Computed values

We ran r²SCAN+rVV10 on MoCl5 adsorbed on a full inhibitor layer of butanethiol (bound by BuSH + F* → C4H9S* + HF; 4.2 per nm²), less one molecule per cell, on HfO2 (amorphous, 6.7 surface F per nm²) (1.19 nm² surface unit cell) (remark: not checked against measurements; one patch of a glass that a learned potential made; the slab has a lower form) and found that its adsorption energy for molecular (undissociated) adsorption, negative if favourable is -1.09 eV.
When bis(hexafluoroacetylacetonato)copper adsorbed on a full inhibitor layer of (dimethylamino)trimethylsilane (bound by SiMe3(NMe2) + H* → SiC3H9* + C2H7N; 2.8 per nm²), less one molecule per cell, on amorphous SiO2 with 4.1 OH per nm² (1.45 nm² cell) is calculated with rev-vdW-DF2//r²SCAN+rVV10 (remark: not checked against measurements; one patch of a glass that a learned potential made; the slab has a lower form), the adsorption energy for molecular (undissociated) adsorption, negative if favourable is -0.83 eV.
When (cyclopentadienyl)tris(dimethylamido)hafnium adsorbed on dimerized (100) face of Si0.5Ge0.5 (2×1 reconstruction, every dimer atom singly H-terminated) (1.22 nm² surface unit cell) is calculated with optB88-vdW//r²SCAN+rVV10 (remark: not checked against measurements; one random arrangement of the alloy), the adsorption energy for molecular (undissociated) adsorption, negative if favourable is -0.86 eV.
We ran r²SCAN+rVV10 on bis(ethylcyclopentadienyl)ruthenium adsorbed on a full inhibitor layer of chlorotrimethylsilane (bound by SiMe3Cl → SiC3H8Cl* + ½ H2; 2.5 per nm²) on bare Ru(0001) (1.57 nm² cell) (remark: not checked against measurements) and found that its adsorption energy for molecular (undissociated) adsorption, negative if favourable is -0.66 eV.